Simulation summary

tin disulfide, freestanding sheet by TPSS -> electron affinity 5.2 eV
indium monosulfide, freestanding sheet, uniaxial strain of +1.5% in the sheet plane, transverse to the shortest primitive vector, no Poisson relaxation by HSE06@PBE -> electron affinity 4.5 eV
molybdenum ditelluride, freestanding sheet by DFT (LDA) -> electron affinity 3.9 eV
antimony telluride, freestanding sheet by HSE06@PBE -> electron affinity 3.9 eV
Ga4Te2SeS, sheet, +2.4% biaxial strain in its plane by DFT-PBEsol (remark: doubtful) -> electron affinity 4.3 eV
GeBi$_{2}$Te$_{4}$, freestanding sheet, -1% equibiaxial in-plane strain by DFT (r2SCAN) (remark: doubtful) -> electron affinity 4.4 eV
ScAsSe2Te, sheet, on the lattice of ScSbSe2Te by hybrid DFT (HSE06) (remark: doubtful) -> electron affinity 5.3 eV
ordered AlSe$_{0.5}$S$_{0.5}$, freestanding sheet by revPBE (remark: doubtful) -> electron affinity 3.9 eV